Formula	Space group	System	Functional	Minimum optical phonon frequency ω_min at the Γ point (imaginary modes negative) [cm^-1]
Ti4AsN2S	P-6m2	-	MACE-MPA-0 (machine-learned potential)	123.2
Ta7Mo	Cmmm	-1.6% biaxial strain in the (010) plane	EAM (force field)	83.89